Task: estimate the r²SCAN+rVV10 result for a Si atom (in C3H8ClOSi; bonded to O, C and Cl, and to O of the surface) of the adsorbed product of the step O-Si(nPr)Cl2* + H2O → O-Si(nPr)Cl(OH)* + HCl (earlier: Si(nPr)Cl3 binds at O-H and loses Cl as HCl) on amorphous SiO2 surface at a coverage of 4.1 OH per nm² (θ = 0.69 nm⁻²) (remark: one small patch, and a learned potential made the glass; the surface is metastable, as it has a lower form; the product may have lower forms).
Answer: d_Si-O 1.62 Å, d_Si-C 1.84 Å, d_Si-Cl 2.10 Å, silicon–oxygen bond distance to the surface 1.62 Å and height along the surface normal, measured from the adsorbate-free slab's topmost heavy atom 0.7 Å

Q: What does r²SCAN+rVV10 give for a surface Si atom (bonded to O and 2 Si, and to F of the adsorbate; 1.5 Å below the adsorbate-free surface's top heavy atom) beside reacted F2 (split into 2 × F (on Si)) on Si(100)-(2×1), with one OH and one H on each dimer, and every OH on the same side of the row (coverage 0.85 per nm²) (remark: other products may be lower)?
A: The d_Si-O is 1.64 Å, the length of the Si–Si bond is 2.34 Å and the Si–F bond length to the adsorbate is 1.61 Å.